First-principles data

crystal & symmetry & case & method & VBM depth below vacuum [eV] \\
\hline
rock-salt CsF & Fm-3m & (110) surface, 17.1 Å film & RPBE & 5.03 \\
Pb5S4Se & Immm & (100) surface, 4.3 Å film & PBE & 4.76 \\
1T-SnSe$_{2}$ & - & ultrathin sheet, 3-layer stack & PBE+D3(BJ) & 5.90 \\
Sn$_{2}$GeSeTe$_{2}$ & P3m1 & (11$\bar{2}$0) slab, 4.3 Å thick & PBEsol & 4.82 \\
Ga$_{2}$O$_{3}$ & - & slab model of the (0001) surface, ca. 9 Å thick, outermost gallium exchanged for yttrium & PBE & 2.46 \\
2H-WTe$_{2}$ & - & ultrathin sheet, 3-layer stack & HSE06 & 4.95 \\
CO$_{2}$ & P3$_{1}$21 & (0001) slab, 4.6 Å thick & PBE+D3(BJ) & 9.25 \\
Ge$_{3}$Si$_{2}$C & P3m1 & (11$\bar{2}$0) slab, 7.4 Å thick & PBE+D3 & 4.66 \\